* Ba$_3$NF$_3$ (P2$_1$/m, No. 11), Se replacing N, 1 of 4 replaced: MS1 (remark: doubtful: it includes the strain energy of another functional's geometry) ΔE$_{sub}$ -1.72 eV
* Cu$_2$MgSiSSe$_3$ (Cm, No. 8), (010) surface plane, t$_{film}$ = 4.0 Å: SCAN+rVV10 ionisation energy 5.67 eV
* cubic FeBaO$_3$ (Pm$\bar{3}$m, No. 221), Zr replacing Ba, 1 of 8 replaced: GGA-PBEsol DOS near E$_F$ (about ±0.4 eV) 0.299 states/eV per atom, M$_{tot}$ per cell 27.35 Bohr magnetons, maximum site-projected spin moment 2.789 Bohr magnetons
* Au$_2$Pd$_{25}$Nb$_9$ (Immm, No. 71), middle pair: HSE12s (remark: doubtful: it includes the strain energy of another functional's geometry) energy of the pair relative to the two isolated defects -0.005 eV
* zircon-type VYO$_4$, Nb replacing vanadium, 1 of 6 replaced: OFR2 (remark: doubtful: it includes the strain energy of another functional's geometry) ΔE$_{sub}$ -0.13 eV
* Hg$_2$Cd$_5$Te$_7$ (Cm, No. 8), neutral vacant Hg site (site 1 of 2), 42-atom cell, chemical potentials of the pure elements: GGA-PBEsol formation enthalpy 1.71 eV
* rhombohedral NdOF, (0001) surface plane, t$_{film}$ = 13.0 Å: HSE (remark: doubtful) computed band-gap energy 5.12 eV
* InMgSr$_3$ (Cmcm, No. 63): GGA-PBEsol formation energy from the elements -0.23 eV per atom